DFT results

MoReS2Te2 (space group Imm2), -1.2% biaxial strain in the (001) plane / r2SCAN / calculated band gap 0.00 eV
ZnSn<sub>3</sub>O<sub>4</sub>, freestanding sheet / HSE06@PBE / calculated band gap 3.46 eV
MgH<sub>4</sub>O<sub>2</sub>Cl<sub>2</sub> (space group C2/m), strained +2.25% in shear between [001] and [010] / HSE06 / calculated band gap 6.81 eV
GeSiO4 (space group P-421m), +1.5% uniaxial strain along [001] / HSE06@PBE / calculated band gap 4.78 eV
AlLuLa<sub>2</sub>O<sub>6</sub> (space group C2/m), ε = -3.6% along [010], all other strain components zero / r2SCAN / calculated band gap 4.31 eV
Y<sub>4</sub>As<sub>2</sub>S<sub>3</sub> (space group P-6m2) / r2SCAN / calculated band gap 0.00 eV
CuFeY (space group Imma), -2% equibiaxial strain in (001) / PBE / calculated band gap 0.00 eV
SnPtS2Se2 (space group Pm), at 4 GPa / HSE06 (remark: doubtful: the step to a band edge, which was taken from another method's bands, may not hold here) / calculated band gap 0.40 eV
ordered Sn<sub>0.5</sub>Ge<sub>0.5</sub>S<sub>0.25</sub>Se<sub>0.75</sub> (space group Pm), biaxially strained by +3% in the (001) plane, cell otherwise fixed / HSE06@PBE / calculated band gap 1.53 eV
AlPtTa<sub>3</sub>Nb<sub>3</sub> (space group R3), fixed Nb<sub>3</sub>Mo<sub>3</sub>PtAl cell / WC / calculated band gap 0.00 eV
cubic aluminum phosphide / RPBE+D3 / calculated band gap 1.68 eV; vs lab value: band gap = 2.45 eV (300 K)
YSc<sub>4</sub>N<sub>5</sub> (space group I4/mmm), +0.5% [001] uniaxial strain / PBE / calculated band gap 0.00 eV
ordered Cd<sub>0.5</sub>Zn<sub>0.5</sub>O (space group P3m1), -2% [0001] uniaxial strain / HSE06 / calculated band gap 1.26 eV
ordered Hf<sub>0.5</sub>Ti<sub>0.5</sub>SiO<sub>4</sub> (space group I-4m2), fixed HfSnSi<sub>2</sub>O<sub>8</sub> cell / PBEsol / calculated band gap 2.42 eV
Al<sub>2</sub>LuLaO<sub>6</sub> (space group P-3m1), +1.5% equibiaxial strain in (11-20) / PBE / calculated band gap 3.16 eV
VZrHf<sub>2</sub>O<sub>8</sub> (space group Cmmm), biaxially strained by -3.6% in the (001) plane, cell otherwise fixed / HSE06 / calculated band gap 2.72 eV